DFT results

According to SevenNet-l3i5 (machine-learned potential), LiTlCl2 (Cmcm) has a Hill shear modulus of 6.51 GPa, an aggregate Young's modulus Y (VRH) of 17.79 GPa, a VRH Poisson's ratio of 0.366, a longitudinal sound velocity v_l (polycrystalline) of 2.659 km s⁻¹, an isotropic aggregate V_S of 1.221 km s⁻¹ and a θ_D from elastic constants of 136.8 K.